Simulation summary

Compound  Space group  Case  Method  Remark  Result
monoclinic hafnium dioxide  -  Sr-on-Hf substitution, charge -2  r2SCAN  such values missed their lab check  initial-state O 1s binding-energy shift from the perfect crystal (one atom 2.3 Å from the defect's centre, the 3rd highest in value of 3 sorts there) -1.09 eV; initial-state O 1s binding-energy shift from the perfect crystal (one atom 2.3 Å from the defect's centre, the 2nd highest in value of 3 sorts there) -0.96 eV; initial-state O 1s binding-energy shift from the perfect crystal (one atom 2.3 Å from the defect's centre, the highest in value of 3 sorts there) -0.80 eV; initial-state O 1s binding-energy shift from the perfect crystal (mean over 2 atoms 2.4 Å from the defect's centre, the lower in value of 2 sorts there) -0.86 eV; initial-state O 1s binding-energy shift from the perfect crystal (one atom 2.4 Å from the defect's centre, the higher in value of 2 sorts there) -0.68 eV; initial-state O 1s binding-energy shift from the perfect crystal (one atom 2.5 Å from the defect's centre) -0.82 eV
ordered Hf0.5Zr0.5O2  Pc  W-on-Hf substitution, polar orthorhombic phase, Hf and Zr in alternate (001) planes, charge +2  r2SCAN  such values missed their lab check  initial-state O 1s binding-energy shift from the perfect crystal (one atom 3.4 Å from the defect's centre) 0.28 eV; initial-state O 1s binding-energy shift from the perfect crystal (one atom 3.6 Å from the defect's centre) 0.28 eV
InGaZnO4  P2/m  Sn on In's site next to interstitial O, Ga and Zn ordered in rows, charge +1, on the In site with 6 O at 2.15 to 2.21 Å and the O site with 1 Ga at 1.94 Å and 3 In at 2.21 to 2.23 Å  r2SCAN  such values missed their lab check  initial-state O 1s binding-energy shift from the perfect crystal (one atom 3.2 Å from the defect's centre, the lower in value of 2 sorts there) 0.31 eV; initial-state O 1s binding-energy shift from the perfect crystal (one atom 3.2 Å from the defect's centre, the higher in value of 2 sorts there) 0.48 eV; initial-state O 1s binding-energy shift from the perfect crystal (one atom 3.5 Å from the defect's centre) 0.76 eV; initial-state O 1s binding-energy shift from the perfect crystal (one atom 3.7 Å from the defect's centre, the lower in value of 2 sorts there) 0.16 eV; initial-state O 1s binding-energy shift from the perfect crystal (one atom 3.7 Å from the defect's centre, the higher in value of 2 sorts there) 0.25 eV; initial-state O 1s binding-energy shift from the perfect crystal (one atom 4.1 Å from the defect's centre) 0.19 eV
α-quartz SiO2  P3221  F on O's site next to Sn on Si's site, charge +1  r2SCAN  such values missed their lab check  initial-state O 1s binding-energy shift from the perfect crystal (one atom 2.0 Å from the defect's centre) 1.29 eV; initial-state O 1s binding-energy shift from the perfect crystal (one atom 2.1 Å from the defect's centre, the lower in value of 2 sorts there) 1.17 eV; initial-state O 1s binding-energy shift from the perfect crystal (one atom 2.1 Å from the defect's centre, the higher in value of 2 sorts there) 1.28 eV; initial-state Si 2p binding-energy shift from the perfect crystal (one atom 2.9 Å from the defect's centre) 1.00 eV; initial-state Si 2p binding-energy shift from the perfect crystal (one atom 3.3 Å from the defect's centre, the lower in value of 2 sorts there) 0.64 eV; initial-state Si 2p binding-energy shift from the perfect crystal (one atom 3.3 Å from the defect's centre, the higher in value of 2 sorts there) 0.77 eV
monoclinic zirconium oxide  P21/c  pair made of a C-on-O substitution and a C-on-O substitution, charge +2, on the O site with 3 Zr at 2.05 to 2.16 Å  r2SCAN  such values missed their lab check  initial-state O 1s binding-energy shift from the perfect crystal (one atom 2.7 Å from the defect's centre, the 3rd highest in value of 3 sorts there) 0.20 eV; initial-state O 1s binding-energy shift from the perfect crystal (one atom 2.7 Å from the defect's centre, the 2nd highest in value of 3 sorts there) 0.32 eV; initial-state O 1s binding-energy shift from the perfect crystal (one atom 2.7 Å from the defect's centre, the highest in value of 3 sorts there) 0.62 eV; initial-state O 1s binding-energy shift from the perfect crystal (one atom 2.9 Å from the defect's centre, the lower in value of 2 sorts there) 0.23 eV; initial-state O 1s binding-energy shift from the perfect crystal (one atom 2.9 Å from the defect's centre, the higher in value of 2 sorts there) 0.37 eV; initial-state O 1s binding-energy shift from the perfect crystal (one atom 3.2 Å from the defect's centre, the 3rd highest in value of 3 sorts there) 0.28 eV
β-gallia  -  pair made of a C-on-O substitution and a N-on-O substitution, charge +1, on the O site with 3 Ga at 1.84 to 1.94 Å  r2SCAN  such values missed their lab check  initial-state O 1s binding-energy shift from the perfect crystal (mean over 2 atoms 4.3 Å from the defect's centre) 0.58 eV; initial-state O 1s binding-energy shift from the perfect crystal (mean over 2 atoms 5.3 Å from the defect's centre) 0.52 eV
bixbyite In2O3  Ia-3  interstitial O next to interstitial O, charge 0  r2SCAN  such values missed their lab check  initial-state O 1s binding-energy shift from the perfect crystal (one atom 3.2 Å from the defect's centre) -0.08 eV; initial-state O 1s binding-energy shift from the perfect crystal (one atom 3.6 Å from the defect's centre, the lower in value of 2 sorts there) -0.03 eV; initial-state O 1s binding-energy shift from the perfect crystal (one atom 3.6 Å from the defect's centre, the higher in value of 2 sorts there) 0.20 eV; initial-state O 1s binding-energy shift from the perfect crystal (one atom 3.7 Å from the defect's centre, the lower in value of 2 sorts there) 0.01 eV; initial-state O 1s binding-energy shift from the perfect crystal (one atom 3.7 Å from the defect's centre, the higher in value of 2 sorts there) 0.22 eV; initial-state O 1s binding-energy shift from the perfect crystal (one atom 4.0 Å from the defect's centre, the lower in value of 2 sorts there) -0.11 eV
α-aluminium oxide  R-3c  pair made of a C-on-Al substitution and the O self-interstitial, charge +1  r2SCAN  such values missed their lab check  initial-state O 1s binding-energy shift from the perfect crystal (one atom 2.5 Å from the defect's centre) -0.79 eV; initial-state O 1s binding-energy shift from the perfect crystal (one atom 3.3 Å from the defect's centre) 0.27 eV; initial-state O 1s binding-energy shift from the perfect crystal (one atom 3.4 Å from the defect's centre) 0.17 eV; initial-state O 1s binding-energy shift from the perfect crystal (one atom 3.5 Å from the defect's centre) 0.40 eV
hexagonal La2O3  P-3m1  vacancy of O, charge +2, on the O site with 4 La at 2.37 to 2.45 Å  r2SCAN  such values missed their lab check  initial-state O 1s binding-energy shift from the perfect crystal (mean over 2 atoms 2.6 Å from the defect's centre) 0.27 eV; initial-state O 1s binding-energy shift from the perfect crystal (one atom 2.7 Å from the defect's centre) 0.28 eV; initial-state O 1s binding-energy shift from the perfect crystal (mean over 3 atoms 2.8 Å from the defect's centre) 0.33 eV; initial-state O 1s binding-energy shift from the perfect crystal (mean over 5 atoms 4.0 Å from the defect's centre) 0.18 eV; initial-state O 1s binding-energy shift from the perfect crystal (mean over 3 atoms 5.0 Å from the defect's centre) 0.32 eV